DFT results

DFT (PBEsol) gives a Ce_Ti center in rock-salt TiC (No. 225) (1-in-16 replacement) a density of states within about 0.4 eV of the Fermi level of 0.203 states/eV per atom.

PET-OMat-S+D3(BJ) (machine-learned potential) predicts that a Va_Sb⁰ center (site 1 of 2) in monoclinic Al3As2Sb (No. 6) (48-atom simulation cell, with respect to the elemental phases) has a formation energy of 2.82 eV.

r2SCAN+rVV10+SOC gives Ba4BiTeO (P21/m) a density of states within about 0.4 eV of the Fermi level of 0.662 states/eV per atom.

DFT-LDA predicts that a Ga_Cd center in tetragonal ordered Cd0.2Zn0.8O (No. 119) (1-in-5 replacement) (remark: doubtful: it includes the strain energy of another functional's geometry) has a substitution energy of -1.93 eV.